{"compound": "CuAu-I ordered GaInAs2", "system": "substitutional silicon on the gallium site next to substitutional zinc on the gallium site (Si_Ga–Zn_Ga), In and Ga in alternate (001) planes (the real alloy is mostly random), charge 0, atom: As with 1 Si at 2.37 Å, 1 Zn at 2.53 Å and 2 In at 2.64 Å, 2.4 Å from the defect", "method": "HSE06 ΔSCF on r²SCAN geometries", "remark": "such values missed their lab check; one k-point can split like atoms by about 0.3 eV", "binding-energy shift of the As 3d photoemission peak from its position in the defect-free material [eV]": 0.08}
{"compound": "B3 AlAs", "system": "substitutional oxygen on the arsenic site next to the hydrogen interstitial (O_As–H_i), charge 0, atom: As with 4 Al at 2.47 to 2.50 Å, 3.8 Å from the defect", "method": "r²SCAN ΔSCF", "remark": "such values missed their lab check; one k-point can split like atoms by about 0.3 eV", "binding-energy shift of the As 3d photoemission peak from its position in the defect-free material [eV]": 0.12, "initial-state component of the arsenic 3d XPS chemical shift, referenced to the defect-free host [eV]": 0.15, "ΔE_B(As 3d) due to final-state effects (vs. the pristine host) [eV]": -0.03}
{"compound": "diamond-cubic Ge", "space_group": "No. 227", "system": "substitutional arsenic next to substitutional bismuth (As_Ge–Bi_Ge), at the measured lattice, charge 0, atom: As with 3 Ge at 2.44 Å, part of the defect", "method": "r²SCAN ΔSCF", "remark": "such values missed their lab check; one k-point can split like atoms by about 0.3 eV", "As 3d core-level binding energy shift relative to substitutional As on the Ge site in charge state +1 [eV]": -1.17, "As 3d BE shift due to initial-state effects, relative to the As-on-Ge defect at q = +1 [eV]": -1.07, "final-state contribution to the As 3d core-level shift relative to As on the Ge site in charge state +1 [eV]": -0.10}
{"compound": "zinc blende GaAs", "space_group": "No. 216", "system": "substitutional copper on the gallium site next to substitutional oxygen on the arsenic site (Cu_Ga–O_As), charge -1, atom: As with 1 Cu at 2.30 Å and 3 Ga at 2.41 to 2.43 Å, 2.3 Å from the defect", "method": "PBEsol ΔSCF on r²SCAN geometries", "remark": "such values missed their lab check; one k-point can split like atoms by about 0.3 eV", "binding-energy shift of the As 3d photoemission peak from its position in the defect-free material [eV]": -0.64}